Calculated properties

At the PBEsol (partly with r2SCAN force constants) + T-matrix and Boltzmann transport level, the B_As defect in indium arsenide (InAs) (defect charge -2, concentration 1e20 cm⁻³, carrier-phonon scattering not included) (remark: the same calculation in r2SCAN missed its lab check on dopants that give free carriers; the host's gap nearly or wholly closes in this functional) shows a mean phonon-defect scattering rate at 0.5 THz (mass perturbation only) of 0.022 ns⁻¹, a mean phonon-defect scattering rate at 1 THz (mass perturbation only) of 0.52 ns⁻¹, a mean phonon-defect scattering rate at 1.5 THz (mass perturbation only) of 7.4 ns⁻¹ and a mean phonon-defect scattering rate at 2 THz (mass perturbation only) of 9.9 ns⁻¹.